Task: estimate the r2SCAN meta-GGA result for Mo2Ru4AgAl (R-3m) (-3.6% uniaxial strain along [0001]).
Answer: mean transverse strain 1.111 %

Task: estimate the rVV10 result for ZrPt2SSe5 (P3m1) (+2.25% uniaxial deformation along [0001]).
Answer: lowest optical phonon at the zone centre (negative if imaginary) 22.15 cm⁻¹

Task: estimate the r2SCAN meta-GGA result for Li4OCl2 (I4/mmm).
Answer: formation energy -2.02 eV/atom

Task: estimate the HSE06 hybrid DFT result for Ga4AlPAs4 (R3m) (biaxially strained by -1.5% in the (0001) plane).
Answer: lattice constant a 3.929 Å, lattice constant c 49.16 Å, density 4.825 g/cm³, mean distance to the nearest neighbour 2.411 Å, shortest distance from Ga to its first shell of neighbours 2.394 Å and longest distance from Ga to its first shell of neighbours 2.458 Å

Q: What does DFT-LDA give for Zr2PdNi3In2 intermetallic (P-4m2)?
A: The calculated band gap is 0.00 eV.

Q: What does TM give for Sr2Ir intermetallic (Fm-3m)?
A: The calculated band gap is 0.00 eV.

Task: estimate the PBEsol+D3(BJ) result for the magnesium cadmium oxide MgCdO2 (R-3m) (biaxially strained by +2.4% in the (0001) plane).
Answer: volume 11.2 Å³/atom

Task: estimate the r2SCAN meta-GGA result for Zr2AuAl2 (P4/mbm).
Answer: volume 18.8 Å³/atom

Task: estimate the HSE06 hybrid DFT result for NaNbSe3 (R-3).
Answer: formation energy -0.92 eV/atom

Task: estimate the Stillinger-Weber (force field) result for Zn4SSe2Te (I-42m) (-2% uniaxial strain along [001]).
Answer: volume 23.4 Å³/atom

Task: estimate the r2SCAN+SOC result for Pd3PtAg2S6 (P-3m1).
Answer: energy of mixing from Pd2AgS3 and Pt2AgS3 in the P-3m1 structure -9.944 meV/atom

Task: estimate the rVV10 result for ZrTiSe3Te (P3m1) (remark: without LO-TO splitting).
Answer: highest zone-center phonon frequency 271 cm-1

Q: What does DFT-LDA give for Mg2CdBN3 (P63/mmc)?
A: The volume is 13.5 Å³/atom.

Q: What does OFR2 give for SrRuPb2O6 (R-3)?
A: The net magnetic moment is 0.19 μB/atom.

Q: What does GGA-PBEsol give for CaMgSeS (Amm2) (-1.2% uniaxial strain along [010])?
A: The volume is 23.2 Å³/atom.

Task: estimate the r2SCAN+D4 result for In2Al2PSbAs2 (Pm).
Answer: mean electron effective mass 0.12 m_e

Q: What does GGA-PBEsol give for Cu2Al intermetallic (P4/nmm)?
A: The density of states within about 0.2 eV of the Fermi level is 0.373 states/eV per atom, the Drude plasma energy (mean over directions) is 9.248 eV, the Drude plasma energy (in the basal plane) is 9.704 eV, the Drude plasma energy (along c) is 8.261 eV, the resistivity times mean free path, ρλ (mean over directions) is 6.457 10⁻¹⁶ Ω m² and the resistivity times mean free path, ρλ (in the basal plane) is 5.827 10⁻¹⁶ Ω m².

Q: What does MS1 give for the cesium rubidium lithium chloride CsRbLi2Cl4 (Amm2)?
A: The mean electron effective mass is 0.48 m_e.

Task: estimate the r2SCANh result for Ga3Al2As3P2 (Cm) (+2.25% shear strain between [001] and [010]).
Answer: calculated band gap 2.11 eV

Q: What does r2SCAN meta-GGA give for rhombohedral BiFeO3 (R3c) (biaxially strained by -1% in the (0001) plane)?
A: The lowest optical phonon at the zone centre (negative if imaginary) is 85.06 cm⁻¹.

Q: What does rev-vdW-DF2 give for LiAg3 intermetallic (Pm-3m)?
A: The lowest optical phonon at the zone centre (negative if imaginary) is 101.4 cm⁻¹.

Q: What does BEEF-vdW give for the hafnium cobalt boride HfCo3B (Pm-3m) (remark: doubtful: the average over energy may be far from the value at the Fermi level itself, and can even change the other way)?
A: The density of states within about 0.2 eV of the Fermi level is 0.331 states/eV per atom.

Task: estimate the PBE0 result for CsRbK2Au2Sb2 (Pm) (under biaxial strain of -1.5% in the (001) plane, other dimensions fixed).
Answer: calculated band gap 2.21 eV

Q: What does DD-r2SCANH give for RbLi2InBr5Cl (P1) (at p = 4 GPa)?
A: The calculated band gap is 5.90 eV.

Q: What does GGA-PBEsol give for the potassium lead antimonide KPbSb (P63mc)?
A: The bulk modulus is 20 GPa.

Task: estimate the PBEsol+D3(BJ) result for the lead magnesium selenide PbMg4Se5 (Imm2).
Answer: mean electron effective mass 0.68 m_e

Task: estimate the r2SCAN+rVV10 result for the manganese iridium boride Mn2IrB2 (Cmmm).
Answer: net magnetic moment 1.30 μB/atom

Task: estimate the GGA-PBEsol result for the molybdenum nitride MoN2 (Fd-3m).
Answer: formation energy -0.06 eV/atom

Task: estimate the HSE06 hybrid DFT result for AuAsTe4 (C2/m).
Answer: volume 26.4 Å³/atom

Task: estimate the MACE-MPA-0 (machine-learned potential) result for the copper zinc oxide Cu3ZnO4 (P-43m).
Answer: shear modulus (Hill average) 12.64 GPa, Young's modulus (Hill average) 36.69 GPa, elastic constant C11 128.2 GPa, elastic constant C12 124.9 GPa, elastic constant C44 34.47 GPa and highest zone-centre vibration of the computed cell 428.2 cm⁻¹

Q: What does GGA-PBEsol give for BaPbSe2 (P63/mmc) (remark: doubtful)?
A: The mean electronic relative permittivity is 8.570 and the long-wavelength refractive index (mean over directions) is 2.927.

Q: What does r2SCAN meta-GGA give for the copper fluoride CuF3 (R-3c) (biaxially strained by -1.2% in the (10-10) plane)?
A: The volume is 11.6 Å³/atom.